* clean RuAl(110) slab, surface Ru atom (bonded to 6 Al and 4 Ru, and to C and S of the adsorbate; level with the adsorbate-free surface's top heavy atom) beside intact adsorbed COS, coverage 1.00 per nm²: PBEsol ΔSCF on r²SCAN+rVV10 geometries (remark: its lab check passed, but had no case like this; at best metastable, as a reacted form is lower) ΔEB(Ru 3d5/2) relative to the substrate line 0.26 eV